Simulation summary

anatase-phase TiO2 in which 2 In and 1 Mo replace Ti atoms in a cell of 16 formula units (lowest arrangement found, stress-free, space group C2, the ideal anatase cell's axes a ≤ b, single domain at 0 K and fixed strain) was studied in GGA-PBEsol (remark: the same calculation in r2SCAN+rVV10 missed its lab check; functionals disagree on whether it's polar; seems to include a switch that may be irreversible; the cell is polar, so this may be a frozen ferroelectric's response), where its large-signal permittivity along b over ±1 MV/cm equals 83.4, its induced polarisation along the b axis at 1 MV/cm, in the stiffer sense equals 4.80 μC/cm², its stored energy density at 1 MV/cm along the b axis for the stiffer field polarity equals 2.35 J/cm³, its field-induced polarization at 1 MV/cm along b in the softer sense equals 9.79 μC/cm² and its stored energy density U under an electric field of 1 MV/cm in the more polarizable sense along b equals 2.47 J/cm³.

Within LDA, Sc/Mo co-substituted rutile TiO2 (2 Sc and 1 Mo per 16 f.u., each replacing one Ti) (lowest arrangement found, stress-free, space group Fmm2, the ideal rutile cell's axes a ≤ b, single domain at 0 K and fixed strain) (remark: the same calculation in r2SCAN+rVV10 missed its lab check; the rutile cell can't hold a distortion that may lower it; functionals give different space groups; the cell is polar, so this may be a frozen ferroelectric's response; undoped rutile TiO2 comes out much too soft) is found to have a differential permittivity along c averaged over fields from −1 to +1 MV/cm of 237, a ΔPc at 1 MV/cm of 20.90 μC/cm² and a Wst (1 MV/cm, E ∥ c) of 8.10 J/cm³.